Calculated properties

compound; symmetry; system; functional; remark; result
cubic ZnS; -; Nb incorporated on the Zn sublattice (NbZn); r²SCAN with HSE06 band edges; a further charge may be stable; "highest thermodynamically stable charge state 3 e; lowest thermodynamically stable charge state 0.00 e"
TiZrPb2O6; R3m, no. 160; Nb incorporated on the Pb sublattice (NbPb), 3a site, CN = 9 (O), d_avg = 2.77 Å; DD-RSH-CAM; a lower state may be missing; highest thermodynamically stable charge state 3 e
MgZn3Se4; P-43m; Sb on Zn's site, an ordered alloy; r²SCAN with HSE06 band edges; -; "highest thermodynamically stable charge state 2 e; lowest thermodynamically stable charge state -1 e"
InAlP2; P-4m2; interstitial Mo; DD-RSH-CAM; "a lower state may be missing; a charge may not be stable; this method missed its lab check"; highest thermodynamically stable charge state 3 e